wurtzite AlN (space group P63mc), Li on Al's site next to interstitial H, charge -1, C3v symmetry by PBEsol at r²SCAN's lattice → hydrogen–nitrogen bond distance in the defect center 1.026 Å, d(H···N) from the defect H to the closest acceptor it faces 2.536 Å, lithium–hydrogen bond distance in the defect center 1.753 Å